{"compound": "[Bi(CH3N5)(OH)(H2O)4]²⁺ dissolved in water", "system": "pentagonal pyramidal, singlet, ligand bound by 1 ring N, protonated at ring N; ligand, in any protonation state: 5-aminotetrazolate", "method": "B3LYP-D4/C-PCM with 12 explicit outer waters", "⟨r(Bi–N_ring)⟩ [Å]": 2.487, "d_avg(Bi–OH) [Å]": 2.138, "average Bi–Ow bond distance [Å]": 2.539, "number of hydrogen bonds donated to outer-sphere water molecules": 9, "count of accepted hydrogen bonds from outer-sphere water": 6}